When ThGeTe4 in Cmc21 is calculated with r2SCAN+D4, the magnetization M is 0.00 μB per atom.
We ran PBE0 on tellurium(IV) oxide in Fdd2 and found that its magnetization M is 0.00 μB per atom.